Simulation summary

| Crystal | Space group | Method | Result |
|---|---|---|---|
| rhombohedral KAsP2O8 | #148 | r²SCAN | shortest P–O bond length 1.48 angstrom; shortest As–O bond length 1.81 angstrom; shortest K–O bond length 2.89 angstrom |
| Sr2RhIrGe2 | Ibam | r2SCAN+rVV10 | shortest Ir–Ge bond length 2.46 angstrom; shortest Rh–Ge bond length 2.47 angstrom; shortest Sr–Ge bond length 3.21 angstrom |
| monoclinic BaZn2(PO4)2 | #14 | r²SCAN | shortest P–O bond length 1.53 angstrom; shortest Zn–O bond length 1.91 angstrom; shortest Ba–O bond length 2.71 angstrom |
| Ba2PdAg3Sb4 | P-4m2 | r2SCAN+rVV10 | shortest Ag–Sb bond length 2.73 angstrom; shortest Pd–Sb bond length 2.77 angstrom; shortest Ba–Pd bond length 3.62 angstrom |
| monoclinic Y5Ni2 | #15 | r²SCAN | shortest Y–Ni bond length 2.71 angstrom |
| tetragonal Y3ScAg2 | #123 | r²SCAN | shortest Y–Ag bond length 3.11 angstrom; shortest Y–Sc bond length 3.47 angstrom |
| triclinic Rb3NI | #2 | r2SCAN+rVV10 | shortest N–N bond length 1.20 angstrom; shortest Rb–N bond length 2.87 angstrom; shortest Rb–I bond length 3.58 angstrom |
| tetragonal ScHf5Ru4 | #123 | r²SCAN | shortest Hf–Ru bond length 2.78 angstrom; shortest Sc–Hf bond length 3.18 angstrom |